First-principles data

Formula, Space group, Case, Method, Remark, Net spin moment of the cell [μB], Largest spin moment on one atom [μB]
trigonal MgCd2Zn3O6, "P3m1, No. 156", "iron substitutional on zinc (FeZn) (site 2 of 3), 1 out of 9", PBE, "doubtful: the moment doesn't fit the electron count, so bands are partly filled on this k-mesh", 4.677, 3.785
rhombohedral In5Al3P8, "R3m, No. 160", "neutral vacancy on the indium sublattice (VIn) (site 5 of 5), supercell of 48 atoms", PBE+D3(BJ), "doubtful: the moment doesn't fit the electron count, so bands are partly filled on this k-mesh", 1.192, 0.281
tetragonal potassium palladium(II) chloride (K2PdCl4), "P4/mmm, No. 123", "neutral vacancy on the potassium sublattice (VK), supercell of 28 atoms", PBEsol, -, 0.999, 0.134
rhombohedral Mg2CdZn3O6, "R3, No. 146", "neutral vacancy on the zinc sublattice (VZn), supercell of 24 atoms", r2SCAN, -, 2, 0.373
orthorhombic NaH2N, -, "neutral vacancy on the hydrogen sublattice (VH), supercell of 32 atoms", PBEsol, -, 1, 0.566
orthorhombic Sn2S3Se, "Imm2, No. 44", "arsenic substitutional on sulfur (AsS) (site 2 of 3), 1 out of 12", PBE, doubtful, 0.333, 0.165
rhombohedral Li16Nb2N8O, "R-3, No. 148", "neutral vacancy on the lithium sublattice (VLi) (next to 6 Li and 4 N), supercell of 27 atoms", vdW-DF, -, 1, 0.195
tetragonal strontium titanium oxide (SrTiO3), "P4/mmm, No. 123", "nitrogen substitutional on oxygen (NO) (site 2 of 2), +1% biaxial strain in the (001) plane, 1/18 doping", PBE, -, 1, 0.746
Mg3NiF8, P2/m, "neutral F vacancy (site 1 of 4), 24-atom cell", PBEsol, -, 3.031, 1.415
rhombohedral trinickel tellurate (Ni3TeO6), "R3, No. 146", "sulfur substitutional on tellurium (STe), 1 out of 4", r2SCAN, not the ground state, 24, 1.649
monoclinic Sc3Al2N5, "C2/m, No. 12", "carbon substitutional on nitrogen (CN) (next to 4 Al and 2 Sc), 1 out of 15", PBEsol, "doubtful: the moment doesn't fit the electron count, so bands are partly filled on this k-mesh", 0.777, 0.217
Cu2CdSnTe4, I-42m, "Pd substituting for Cu, 1 in 8", TPSS, doubtful, 0.500, 0.158
fergusonite yttrium orthoniobate, "C2/c, No. 15", "neutral vacancy on the yttrium sublattice (VY), supercell of 24 atoms", AM05, -, 2.99, 0.520
rock-salt magnesia, -, "neutral vacancy on the magnesium sublattice (VMg), supercell of 54 atoms", PBEsol+D3(BJ), -, 1.908, 0.156
rhombohedral Ga4As3Sb, "R3m, No. 160", "neutral vacancy on the antimony sublattice (VSb), supercell of 32 atoms", PBE+rVV10L, doubtful, 0.476, 0.061
tetragonal Mg3Zn2O5, "I4/mmm, No. 139", "neutral vacancy on the zinc sublattice (VZn), supercell of 50 atoms", rVV10, "doubtful: the moment doesn't fit the electron count, so bands are partly filled on this k-mesh", 0.667, 0.074